First-principles data

OFR2 predicts that the W-Co-Cu-Al compound W₂CoCuAl₄ (No. 166) has a DOS near EF (about ±0.2 eV) of 0.667 states/eV per atom.